{"formula": "Fr3CsH4O4", "sg": "P1", "xc": "DFT (PBEsol)", "mean electron mass [electron masses]": 0.28}
{"formula": "Hf6CuZn5", "sg": "C2/m", "case": "Au on the Zn site (site 1 of 3), 1/10 substitution", "xc": "HISS", "density of states within about 0.4 eV of the Fermi level [states/eV per atom]": 0.436}